First-principles data

At the r2SCAN+rVV10 level, strontium-doped Hf$_{0.5}$Zr$_{0.5}$O$_{2}$, monoclinic P21/c polymorph, 3.12% cation-site substitution, 1.56% of O sites vacant as compensation (clamped to the polar phase's (001) plane at -1% biaxial strain, in its own lowest orientation, one quasi-random Zr16Hf15SrO63 cell) (remark: not checked against measurements) shows an energy relative to the polar Pca21 film of -17.1 meV per formula unit.
At the HSE06 on r2SCAN+rVV10 geometries level, scandium-doped tetragonal HfO$_{2}$ (space group P42/nmc) with Sc on 6.25% of its cation sites and compensating vacancies on 1.56% of its O sites (clamped to the polar phase's (001) plane at 0% biaxial strain, in its own lowest orientation, one quasi-random Hf30Sc2O63 cell) (remark: the same calculation in r2SCAN+rVV10 missed its lab check; the tetragonal cell is distorted, and is tetragonal only on average) shows an energy relative to the polar Pca21 film of 50.2 meV per formula unit.
According to DFT-LDA, tetragonal (P42/nmc) ZrO2 with La on 6.25% of the cation sites and compensating vacancies on 1.56% of the O sites (clamped to the polar phase's (111) plane at +2% biaxial strain, in its own lowest orientation, one quasi-random Zr30La2O63 cell) (remark: the same calculation in r2SCAN+rVV10 missed its lab check; the tetragonal cell is distorted, and is tetragonal only on average) has an energy relative to the polar Pca21 film of -16.0 meV per formula unit.
At the DFT-LDA level, polar orthorhombic (Pca21) HfO$_{2}$ with Al on 6.25% of the cation sites and Nb on 6.25% of the cation sites (clamped to the polar phase's (001) plane at 0% biaxial strain, in its own lowest orientation, one quasi-random Hf28Al2Nb2O64 cell) (remark: not checked against measurements) shows an energy relative to the polar Pca21 film of 0.0 meV per formula unit.
According to DFT (r2SCAN), Ca-doped antipolar orthorhombic Pbca Hf$_{0.5}$Zr$_{0.5}$O$_{2}$ with 6.25% Ca on the cation sites and 3.12% charge-compensating O vacancies on the O sites (clamped to the polar phase's (111) plane at 0% biaxial strain, in its own lowest orientation, one quasi-random Hf15Zr15Ca2O62 cell) (remark: not checked against measurements) has an energy relative to the polar Pca21 film of -14.2 meV per formula unit.
At the HSE06 on r2SCAN+rVV10 geometries level, gadolinium-doped tetragonal HfO$_{2}$ (space group P42/nmc) with Gd on 6.25% of its cation sites and compensating vacancies on 1.56% of its O sites (clamped to the polar phase's (111) plane at -1% biaxial strain, in its own lowest orientation, one quasi-random Hf30Gd2O63 cell) (remark: the same calculation in r2SCAN+rVV10 missed its lab check; the tetragonal cell is distorted, and is tetragonal only on average) shows an energy relative to the polar Pca21 film of 22.5 meV per formula unit.
At the DFT (PBEsol) level, polar orthorhombic (Pca21) HfO2 with Ce on 6.25% of the cation sites (clamped to the polar phase's (001) plane at +3% biaxial strain, in its own lowest orientation, one quasi-random Hf30Ce2O64 cell) (remark: not checked against measurements) shows an energy relative to the polar Pca21 film of -20.8 meV per formula unit.
At the DFT-LDA level, orthorhombic ZrO$_{2}$ (space group Pbca, antipolar) (clamped to the polar phase's (011) plane at -2% biaxial strain, in its own lowest orientation) (remark: not checked against measurements) shows an energy relative to the polar Pca21 film of -15.6 meV per formula unit.
At the DFT (r2SCAN) level, tetragonal (P42/nmc) Hf0.5Zr0.5O2 with Er on 6.25% of the cation sites and compensating vacancies on 1.56% of the O sites (clamped to the polar phase's (001) plane at 0% biaxial strain, in its own lowest orientation, one quasi-random Hf15Zr15Er2O63 cell) (remark: the same calculation in r2SCAN+rVV10 missed its lab check; the tetragonal cell is distorted, and is tetragonal only on average) shows an energy relative to the polar Pca21 film of 30.2 meV per formula unit.
At the r2SCAN+rVV10 level, antipolar orthorhombic (Pbca) ZrO$_{2}$ doped with 6.25 cat.% Ce (clamped to the polar phase's (111) plane at +1% biaxial strain, in its own lowest orientation, one quasi-random Zr30Ce2O64 cell) (remark: not checked against measurements) shows an energy relative to the polar Pca21 film of -6.6 meV per formula unit.
At the DFT (r2SCAN) level, Lu-doped antipolar orthorhombic Pbca ZrO$_{2}$ with 6.25% Lu on the cation sites and 1.56% charge-compensating O vacancies on the O sites (clamped to the polar phase's (001) plane at +2% biaxial strain, in its own lowest orientation, one quasi-random Zr30Lu2O63 cell) (remark: not checked against measurements) shows an energy relative to the polar Pca21 film of -13.2 meV per formula unit.
At the DFT (r2SCAN) level, polar orthorhombic (Pca21) Hf$_{0.5}$Zr$_{0.5}$O$_{2}$ with La on 12.5% of the cation sites and compensating vacancies on 3.12% of the O sites (clamped to the polar phase's (001) plane at 0% biaxial strain, in its own lowest orientation, one quasi-random Hf14Zr14La4O62 cell) (remark: not checked against measurements) shows an energy relative to the polar Pca21 film of 0.0 meV per formula unit.